First-principles data

[r²SCAN] Y₂Mg₃Ag₉ [C222, no. 21]: per-atom electron population of the occupied Y(4d) states = 2.2, barycentre of the filled part of the Y 4d band referenced to the Fermi energy = -2.17 eV, per-atom electron population of the occupied Ag(4d) states = 9.8, barycentre of the filled part of the Ag 4d band referenced to the Fermi energy = -5.15 eV